- low-density amorphous InGaZnO₄ (4.75 g/cm³), O atom (bonded to 3 In and 1 Ga; 2.74 Å from the defect) at an O vacancy holding two H (charge +2; as one H on metal and a hydroxyl; the missing O was bonded to 2 In, 1 Ga and 1 Zn; nearest metals Ga at 1.9 Å, In at 2.2 Å, In at 2.6 Å, Zn at 2.6 Å and Zn at 3.5 Å): LAK on r²SCAN geometries (remark: such values missed their lab check; a learned potential made the glass) quadrupole coupling C_Q of ¹⁷O 2.36 MHz